Simulation summary

Q: What does PBEsol give for the (110) surface of Rh2In5 [C2/m] (11.1 Å film)?
A: The mean density of states in a window of roughly ±0.2 eV centred on EF is 0.486 states/eV per atom.